Q: What does r2SCAN+rVV10 give for a Hf atom (in C4H12HfN2; bonded to 2 N, and to 4 O of the surface) of the adsorbed product of the step O-H* + O-Hf(NMe2)3* → (O)2Hf(NMe2)2* + HNMe2 (earlier: Hf(NMe2)4 binds at O-H and loses NMe2 as HNMe2) on hydroxylated monoclinic HfO2 (-111) facet with 2.3 terminal OH and 2.3 μ-OH groups per nm² (coverage 0.76 per nm²) (remark: the product may have lower forms)?
A: The smallest bond length d(Hf–N) is 2.02 angstrom, the maximum bond distance r_max(Hf–N) is 2.24 angstrom, the minimum adsorbate–substrate bond length d(Hf–O) is 1.92 angstrom, the Hf-O bond length to surface (max) is 2.57 angstrom and the vertical offset Δz from the highest non-H atom of the pre-adsorption surface is 0.4 angstrom.

Q: What does r2SCAN+rVV10 give for a Hf atom (in C6H18HfN3; bonded to 3 N, and to 2 As of the surface) of the adsorbed product of the step Hf(NMe2)4 → Hf(NMe2)3* + NMe2* on pristine GaAs (110) facet (coverage 0.74 per nm²) (remark: the product may have lower forms)?
A: The smallest bond length d(Hf–N) is 1.99 angstrom, the maximum bond distance r_max(Hf–N) is 2.22 angstrom, the minimum adsorbate–substrate bond length d(Hf–As) is 2.69 angstrom, the Hf-As bond length to surface (max) is 3.25 angstrom and the vertical offset Δz from the highest non-H atom of the pre-adsorption surface is 1.7 angstrom.